At the r²SCAN level, the actinium protactinium oxide AcPa2O6 in No. 164 shows a nearest-neighbour bond length d(Pa–O) of 2.19 angstrom and a nearest-neighbour bond length d(Ac–O) of 2.53 angstrom.
According to r2SCAN+rVV10, C<sub>19</sub>H<sub>11</sub>F<sub>3</sub>FeO<sub>4</sub> in P-1 has a nearest-neighbour bond length d(H–C) of 1.08 angstrom, a nearest-neighbour bond length d(C–O) of 1.14 angstrom, a nearest-neighbour bond length d(C–F) of 1.34 angstrom, a d<sub>NN</sub>(C–C) of 1.39 angstrom and a nearest-neighbour bond length d(Fe–C) of 1.75 angstrom.
According to r2SCAN+rVV10, Sr<sub>8</sub>ON<sub>3</sub> in P6<sub>3</sub>mc has a nearest-neighbour bond length d(Sr–N) of 2.57 angstrom and a nearest-neighbour bond length d(Sr–O) of 2.57 angstrom.
According to r²SCAN, TiNbCrIr in F-43m has a nearest-neighbour bond length d(Nb–Cr) of 2.68 angstrom, a nearest-neighbour bond length d(Ti–Cr) of 2.68 angstrom and a nearest-neighbour bond length d(Ti–Ir) of 2.68 angstrom.
According to r2SCAN+rVV10, C11H13BrN2O2 in P21 has a nearest-neighbour bond length d(H–Br) of 2.15 angstrom.
At the r2SCAN+rVV10 level, NaTlMgCl<sub>6</sub> in P-31c shows a nearest-neighbour bond length d(Mg–Cl) of 2.50 angstrom, a nearest-neighbour bond length d(Tl–Cl) of 2.60 angstrom and a nearest-neighbour bond length d(Na–Cl) of 2.80 angstrom.
According to r2SCAN+rVV10, BiZnO2I in P21/m has a nearest-neighbour bond length d(Zn–O) of 1.96 angstrom, a nearest-neighbour bond length d(Bi–O) of 2.14 angstrom and a nearest-neighbour bond length d(Zn–I) of 2.62 angstrom.
According to r²SCAN, ordered LiMg<sub>0.5</sub>Cd<sub>0.5</sub>Cl<sub>3</sub> in R3 has a nearest-neighbour bond length d(Li–Cl) of 2.49 angstrom, a nearest-neighbour bond length d(Mg–Cl) of 2.49 angstrom and a nearest-neighbour bond length d(Cd–Cl) of 2.59 angstrom.
According to r2SCAN+rVV10, Rb5NaBi2 in P63/mmc has a nearest-neighbour bond length d(Na–Bi) of 2.95 angstrom, a nearest-neighbour bond length d(Rb–Na) of 3.72 angstrom and a nearest-neighbour bond length d(Rb–Bi) of 3.73 angstrom.
According to r2SCAN+rVV10, ZrS<sub>2</sub>Br<sub>2</sub> in P-1 has a d<sub>NN</sub>(S–S) of 2.06 angstrom, a nearest-neighbour bond length d(Zr–S) of 2.60 angstrom and a nearest-neighbour bond length d(Zr–Br) of 2.71 angstrom.
According to r2SCAN+rVV10, TlPuBr6 in R-3 has a nearest-neighbour bond length d(Pu–Br) of 2.68 angstrom and a nearest-neighbour bond length d(Tl–Br) of 3.59 angstrom.
At the r²SCAN level, Sc<sub>5</sub>Ru<sub>6</sub>Sb in Immm shows a nearest-neighbour bond length d(Sc–Ru) of 2.72 angstrom and a nearest-neighbour bond length d(Ru–Sb) of 2.74 angstrom.